| Crystal | Symmetry | System | Method | Remark | Result |
|---|---|---|---|---|---|
| rhombohedral ordered Mo0.5W0.5B2 | #160 | (1,1) superlattice | PBEsol+DMFT | - | largest local d moment surviving at long times in the paramagnet 0.072 Bohr magnetons; largest unscreened (instantaneous) d-shell local moment 1.723 Bohr magnetons; quasiparticle mass enhancement 1.044 |
| L12 Al3Ti | #221 | - | PBEsol+DMFT | - | largest local d moment surviving at long times in the paramagnet 0.169 Bohr magnetons; largest unscreened (instantaneous) d-shell local moment 1.655 Bohr magnetons; quasiparticle mass enhancement 1.129 |
| tetragonal AuFeY2 | #123 | - | PBEsol+DMFT | - | largest local d moment surviving at long times in the paramagnet 0.859 Bohr magnetons; largest unscreened (instantaneous) d-shell local moment 1.914 Bohr magnetons; quasiparticle mass enhancement 1.704 |
| cubic RhCr2 | #227 | - | PBEsol+DMFT | - | largest local d moment surviving at long times in the paramagnet 0.192 Bohr magnetons; largest unscreened (instantaneous) d-shell local moment 1.934 Bohr magnetons; quasiparticle mass enhancement 1.238 |
| monoclinic CuPdSe4 | #10 | - | PBEsol+DMFT | - | largest local d moment surviving at long times in the paramagnet 0.048 Bohr magnetons; largest unscreened (instantaneous) d-shell local moment 0.941 Bohr magnetons; quasiparticle mass enhancement 1.035 |
| cubic Ni4IrNb | #216 | - | PBEsol+DMFT | - | largest local d moment surviving at long times in the paramagnet 0.157 Bohr magnetons; largest unscreened (instantaneous) d-shell local moment 1.735 Bohr magnetons; quasiparticle mass enhancement 1.526 |
| tetragonal Au3Mo | #139 | - | PBEsol+DMFT | - | largest local d moment surviving at long times in the paramagnet 1.175 Bohr magnetons; largest unscreened (instantaneous) d-shell local moment 2.199 Bohr magnetons; quasiparticle mass enhancement 2.026 |
| Sc4Os3Ru3Co2 | R-3m | 2 + 2 superlattice | PBEsol+DMFT | - | largest local d moment surviving at long times in the paramagnet 0.413 Bohr magnetons; largest unscreened (instantaneous) d-shell local moment 1.535 Bohr magnetons; quasiparticle mass enhancement 1.295 |
| trigonal Mn3Ti3O | #157 | (1,1) superlattice | PBEsol+DMFT | - | largest local d moment surviving at long times in the paramagnet 2.687 Bohr magnetons; largest unscreened (instantaneous) d-shell local moment 3.132 Bohr magnetons |
| tetragonal Nb2ZrN | #129 | - | PBEsol+DMFT | - | largest local d moment surviving at long times in the paramagnet 0.151 Bohr magnetons; largest unscreened (instantaneous) d-shell local moment 1.736 Bohr magnetons; quasiparticle mass enhancement 1.100 |
| hexagonal ordered Ta0.5Nb0.5S2 | #187 | (1,1) superlattice | PBEsol+DMFT | - | largest local d moment surviving at long times in the paramagnet 0.259 Bohr magnetons; largest unscreened (instantaneous) d-shell local moment 1.691 Bohr magnetons; quasiparticle mass enhancement 1.096 |
| HfTiI5Br | Amm2 | 2 + 2 superlattice | PBEsol+DMFT | - | largest local d moment surviving at long times in the paramagnet 1.157 Bohr magnetons; largest unscreened (instantaneous) d-shell local moment 1.714 Bohr magnetons; quasiparticle mass enhancement 3.212 |
| FeCoPd3 | R3m | - | PBEsol+DMFT | - | largest local d moment surviving at long times in the paramagnet 2.770 Bohr magnetons; largest unscreened (instantaneous) d-shell local moment 2.923 Bohr magnetons |
| hexagonal ordered NbIrSi0.5Ge0.5 | #187 | - | PBEsol+DMFT | - | largest local d moment surviving at long times in the paramagnet 0.065 Bohr magnetons; largest unscreened (instantaneous) d-shell local moment 1.718 Bohr magnetons; quasiparticle mass enhancement 1.052 |
| orthorhombic NiCoRh6 | #51 | (2,2) superlattice | PBEsol+DMFT | - | largest local d moment surviving at long times in the paramagnet 0.970 Bohr magnetons; largest unscreened (instantaneous) d-shell local moment 1.751 Bohr magnetons; quasiparticle mass enhancement 1.573 |
| 2H-NbS2 | P63/mmc | - | PBEsol+DMFT | - | largest local d moment surviving at long times in the paramagnet 0.262 Bohr magnetons; largest unscreened (instantaneous) d-shell local moment 1.690 Bohr magnetons; quasiparticle mass enhancement 1.178 |
| YCoBi2 | P4/nmm | - | PBEsol+DMFT | - | largest local d moment surviving at long times in the paramagnet 0.715 Bohr magnetons; largest unscreened (instantaneous) d-shell local moment 1.523 Bohr magnetons; quasiparticle mass enhancement 2.296 |
| orthorhombic V2ZrC | #63 | - | PBEsol+DMFT | - | largest local d moment surviving at long times in the paramagnet 0.200 Bohr magnetons; largest unscreened (instantaneous) d-shell local moment 1.831 Bohr magnetons; quasiparticle mass enhancement 1.240 |
| 3R-NbSe2 | #160 | - | PBEsol+DMFT | - | largest local d moment surviving at long times in the paramagnet 0.283 Bohr magnetons; largest unscreened (instantaneous) d-shell local moment 1.713 Bohr magnetons; quasiparticle mass enhancement 1.197 |
| Fe3Pd2Pt2Ni | P4/nmm | 2 + 2 superlattice | PBEsol+DMFT | - | largest local d moment surviving at long times in the paramagnet 2.764 Bohr magnetons; largest unscreened (instantaneous) d-shell local moment 2.923 Bohr magnetons |
| rhombohedral PtV4 | #166 | - | PBEsol+DMFT | - | largest local d moment surviving at long times in the paramagnet 0.286 Bohr magnetons; largest unscreened (instantaneous) d-shell local moment 1.915 Bohr magnetons; quasiparticle mass enhancement 1.309 |
| MnAsTe2 | P-3m1 | 3 + 3 superlattice | PBEsol+DMFT | - | largest local d moment surviving at long times in the paramagnet 4.031 Bohr magnetons; largest unscreened (instantaneous) d-shell local moment 4.105 Bohr magnetons |
| tetragonal WMoB | #127 | (1,1) superlattice | PBEsol+DMFT | - | largest local d moment surviving at long times in the paramagnet 0.000 Bohr magnetons; largest unscreened (instantaneous) d-shell local moment 1.728 Bohr magnetons; quasiparticle mass enhancement 1.053 |
| tetragonal Ni2CoFe | #123 | - | PBEsol+DMFT | - | largest local d moment surviving at long times in the paramagnet 2.297 Bohr magnetons; largest unscreened (instantaneous) d-shell local moment 2.611 Bohr magnetons |
| hexagonal NiCoMn6 | #187 | (1,1) superlattice | PBEsol+DMFT | - | largest local d moment surviving at long times in the paramagnet 0.611 Bohr magnetons; largest unscreened (instantaneous) d-shell local moment 2.137 Bohr magnetons; quasiparticle mass enhancement 1.609 |
| trigonal ordered Ti2Al0.5Ga0.5O | #164 | (2,2) superlattice | PBEsol+DMFT | - | largest local d moment surviving at long times in the paramagnet 0.196 Bohr magnetons; largest unscreened (instantaneous) d-shell local moment 1.605 Bohr magnetons; quasiparticle mass enhancement 1.264 |
| hexagonal RuTaSi | #187 | - | PBEsol+DMFT | - | largest local d moment surviving at long times in the paramagnet 0.077 Bohr magnetons; largest unscreened (instantaneous) d-shell local moment 1.465 Bohr magnetons; quasiparticle mass enhancement 1.052 |
| hexagonal Ir3Nb | #194 | - | PBEsol+DMFT | - | largest local d moment surviving at long times in the paramagnet 0.000 Bohr magnetons; largest unscreened (instantaneous) d-shell local moment 1.701 Bohr magnetons; quasiparticle mass enhancement 1.009 |
| cubic InCoMn2 | #216 | - | PBEsol+DMFT | not the ground state | largest local d moment surviving at long times in the paramagnet 3.589 Bohr magnetons; largest unscreened (instantaneous) d-shell local moment 3.739 Bohr magnetons |
| tetragonal InCo2Mg | #123 | - | PBEsol+DMFT | - | largest local d moment surviving at long times in the paramagnet 0.317 Bohr magnetons; largest unscreened (instantaneous) d-shell local moment 1.383 Bohr magnetons; quasiparticle mass enhancement 1.760 |
| V6GaIr | F4132 | 2 + 2 superlattice | PBEsol+DMFT | - | largest local d moment surviving at long times in the paramagnet 0.200 Bohr magnetons; largest unscreened (instantaneous) d-shell local moment 1.876 Bohr magnetons; quasiparticle mass enhancement 1.270 |
| hexagonal MoN2 | #187 | - | PBEsol+DMFT | - | largest local d moment surviving at long times in the paramagnet 0.024 Bohr magnetons; largest unscreened (instantaneous) d-shell local moment 1.658 Bohr magnetons |